DFT results

Crystal	Space group	System	Functional	Calculated bandgap [eV]
rhombohedral V4C3	R-3m	(10-11) surface, 5.0 Å film	DFT-HSE06	0.00